Computed values

HSE predicts that ordered AuTe0.5S0.5 (Pmn21) has a calculated minimum direct band gap of 1.77 eV.
HSE predicts that AgCd3SeI5 (Cm) has a V/N of 41 Å3/atom.
r²SCAN gives CaAc2S4 (Pbam) a mass density of 5.30 g/cc, an E_hull (compound itself excluded from the hull) of 67 meV atom⁻¹ and an E_coh of 5.44 eV atom⁻¹.
r²SCAN gives Ba2Cu2S (R-3m) a calculated band gap of 0.0 eV.
r²SCAN+rVV10 gives KCr3As3 (P21/m) (no spin) a mass density of 4.87 g/cc, an E_coh of 3.21 eV atom⁻¹ and an electronic DOS g(EF) of 0.289 per eV per atom.
r²SCAN predicts that HfH (P63/mmc) has a mass density of 12.76 g/cc, an E_hull (compound itself excluded from the hull) of 234 meV atom⁻¹, an E_coh of 4.56 eV atom⁻¹ and an electronic DOS g(EF) of 0.84 per eV per atom.
r²SCAN predicts that SrLu2O4 (P2/m) has a mass density of 7.34 g/cc, an E_hull (compound itself excluded from the hull) of 154 meV atom⁻¹ and an E_coh of 6.56 eV atom⁻¹.
r²SCAN+rVV10 predicts that KNaCu2Te2 (P-3m1) has a ΔHf of -0.6 eV atom⁻¹.
r²SCAN+rVV10 gives K4CdZnS4 (I-4) a ΔHf of -1.2 eV atom⁻¹.
r²SCAN+D4 gives NbBr2Cl2 (Cm) an electron Fröhlich coupling constant α of 2.67, a Fröhlich polaron binding energy for electrons of 70.5 meV, a Fröhlich coupling constant for holes of 6.06, a total (electronic + ionic) dielectric constant used for polaron modeling of 7.0 and a mean LO-phonon energy ELO of 25 meV.
r²SCAN+U predicts that FeNbF6 (P-1) has a mass density of 3.82 g/cc and an E_hull (compound itself excluded from the hull) of 2 meV atom⁻¹.
r²SCAN+U fit to orders predicts that CrF3 (R-3c) (transition: Néel) has a θCW (fit to energies of magnetic configurations) of -25 K, a spin-wave bandwidth (total-energy mapping method) of 6 meV and a spin-wave velocity (total-energy mapping) of 1.8 km/s. In experiments on it, the Curie-Weiss temperature is -124 K.
r²SCAN gives Ce2Mn2Zn15 (R-3m) a net spin moment of 0.0 μB/atom.
DFT-LDA predicts that ordered PtSn0.5Si0.5 (Pmn21) (compare: mixture) has a volume in the local-density approximation of 16.68 Å3/atom and a LDA formation energy of -0.625 eV atom⁻¹.
r²SCAN predicts that K2NaOsO6 (Fm-3m) has a ΔHf of -1.4 eV atom⁻¹.
GGA-PBE gives Rb2HfF6 (Fm-3m) a mass density of 4.10 g/cc, an E_hull (compound itself excluded from the hull) of 33 meV atom⁻¹ and an E_coh of 5.05 eV atom⁻¹.